La4SnSbO (space group Cmcm); r2SCAN+rVV10; average Bader charge of La 1.31 e; average Bader charge of Sn -1.98 e; average Bader charge of Sb -1.85 e; average Bader charge of O -1.43 e
tetragonal Ta3Mo2Au (space group P4/mmm); r2SCAN meta-GGA; average Bader charge of Ta 0.81 e; average Bader charge of Mo -0.54 e; average Bader charge of Au -1.34 e
BaSc2F8 (space group C2); r2SCAN meta-GGA; average Bader charge of Ba 1.78 e; average Bader charge of Sc 2.25 e; average Bader charge of F -0.79 e
monoclinic Sr2Ag2In (space group C2/m); r2SCAN meta-GGA; average Bader charge of Sr 1.32 e; average Bader charge of Ag -1.11 e; average Bader charge of In -0.42 e
tetragonal Mg2RuIr5B2 (space group P4/mbm); r2SCAN meta-GGA; average Bader charge of Mg 1.66 e; average Bader charge of Ru 0.22 e; average Bader charge of Ir -0.77 e; average Bader charge of B 0.14 e
Mg2TeS4 (space group Fdd2); r2SCAN meta-GGA; average Bader charge of Mg 1.70 e; average Bader charge of Te 1.30 e; average Bader charge of S -1.18 e
cubic SrCaB12 (space group Fm-3m); r2SCAN meta-GGA; average Bader charge of Sr 1.55 e; average Bader charge of Ca 1.58 e; average Bader charge of B -0.26 e
C2H5AgN2O5 (space group P21); r2SCAN+rVV10; average Bader charge of Ag 0.69 e; average Bader charge of C 1.01 e; average Bader charge of O -0.84 e; average Bader charge of N -0.13 e; average Bader charge of H 0.35 e